monoclinic hafnia, Ni_i defect, charge +3, spin 1/2, about C1 symmetry, nucleus: O with 1 Ni at 1.83 Å and 3 Hf at 2.19 to 2.28 Å, 1.83 Å from the atom with the most spin | hybrid DFT (HSE06) | isotropic part of the ¹⁷O hyperfine tensor -3.85 MHz | ¹⁷O anisotropic hfi parameter (A∥ − a)/2 3.28 MHz | ¹⁷O NQCC -6.26 MHz | EFG asymmetry parameter η 0.52 | local spin population from Voronoi analysis -0.029 electrons | site-projected net spin of p character (PAW sphere) -0.027 electrons
m-zirconium dioxide, O_i defect, charge -1, spin 1/2, about C1 symmetry, nucleus: O with 1 O at 2.04 Å and 3 Zr at 2.10 to 2.21 Å, 2.04 Å from the atom with the most spin | DD-PBE0 on HSE06 geometries (remark: this charge is never the stable one) | isotropic part of the ¹⁷O hyperfine tensor -49.4 MHz | ¹⁷O anisotropic hfi parameter (A∥ − a)/2 -64.6 MHz | ¹⁷O NQCC -4.16 MHz | local spin population from Voronoi analysis 0.386 electrons
low quartz (silica), C_Si-Cu_i associate, charge 0, spin 1/2, about C2 symmetry, nucleus: O with 1 C at 1.28 Å and 1 Si at 1.67 Å, 2.82 Å from the atom with the most spin, mean of 2 alike | PBEsol on HSE06 geometries | isotropic part of the ¹⁷O hyperfine tensor -15.7 MHz | ¹⁷O anisotropic hfi parameter (A∥ − a)/2 -7.46 MHz | local spin population from Voronoi analysis 0.031 electrons
anatase titanium dioxide (space group I41/amd, tetragonal), Fe_Ti defect, charge -2, spin 2, about D2d symmetry, nucleus: O with 2 Ti at 1.87 to 1.88 Å and 1 Fe at 2.11 Å, 2.11 Å from the atom with the most spin, mean of 2 alike | DD-PBE0 on HSE06 geometries | isotropic part of the ¹⁷O hyperfine tensor -10.2 MHz | ¹⁷O anisotropic hfi parameter (A∥ − a)/2 -2.09 MHz | ¹⁷O NQCC 1.23 MHz | local spin population from Voronoi analysis 0.072 electrons